Simulation summary

Task: estimate the r2SCAN on r2SCAN+rVV10 geometries result for an N atom (in C8H19MoN2; bonded to C and Mo; accepting an H bond from O; one of 2 alike) of the adsorbed product of the step O-Mo(NtBu)2(NMe2)* → O-MoH(NtBu)2* + MeN=CH2 (earlier: Mo(NtBu)2(NMe2)2 binds at O-H and loses NMe2 as HNMe2) on silanol-terminated SiO$_{2}$ (α-cristobalite, (101) face) with 4.9 single ≡Si–OH sites per nm² (at a coverage of 0.61/nm²) (remark: the product may have lower forms).
Answer: ground-state Bader charge of N -1.12 e, Bader charge of N with the core hole (hole charge included) -1.05 e, extra electrons in the adsorbate's Bader volumes with the core hole relative to the ground state (overestimate of charge transfer) 0.22 and highest minus lowest initial-state N 1s core-level shift (CLS) among like atoms 0.13 eV

Q: What does r2SCAN on r2SCAN+rVV10 geometries give for an N atom (in C7H14HfN3; bonded to H, N and Hf; accepting an H bond from N) of the adsorbed product of the step N-Hf(C5H5)(NMe2)2* + N2H4 → N-Hf(C5H5)(NMe2)(NHNH2)* + HNMe2 (earlier: HfCp(NMe2)3 binds at N-H and loses NMe2 as HNMe2) on β-Si3N4(0001) with 6.0 NH2 and 6.0 NH per nm² (coverage 0.67 per nm²) (remark: the product may have lower forms)?
A: The ground-state Bader charge of N is -0.90 e, the Bader charge of N with the core hole (hole charge included) is -0.88 e and the extra electrons in the adsorbate's Bader volumes with the core hole relative to the ground state (overestimate of charge transfer) is 0.16.

Task: estimate the DFT (r2SCAN) result for Si on Al's site next to interstitial N in wurtzite AlN (P63mc) (charge 0).
Answer: net Bader charge of one nitrogen atom located 0.8 Å from the centre of the defect -1.64 e, net Bader charge of one nitrogen atom located 1.9 Å from the centre of the defect -2.35 e, net Bader charge of one nitrogen atom located 2.1 Å from the centre of the defect -1.58 e, N Bader charge averaged over 2 atoms located 2.2 Å from the center of the defect -2.39 e, net Bader charge of one aluminum atom located 2.4 Å from the centre of the defect 2.42 e and net Bader charge of one aluminum atom located 2.7 Å from the centre of the defect 2.42 e